Calculated properties

Ti2CN in R-3m, neutral vacant nitrogen site, simulation box of 28 atoms by PBEsol → density of states N(E) averaged over approximately EF ± 0.4 eV 0.292 states/eV per atom